DFT results

With PBEsol, we obtain for the (010) surface of CoSn4 in Ccce (23.0 Å film) (remark: doubtful) a near-Fermi-level density of states (DOS, window half-width ≈ 0.2 eV) of 0.390 states/eV per atom.

With HSE06, we obtain for BaCaTe4 in P4/nbm a calculated Eg^dir of 1.517 eV.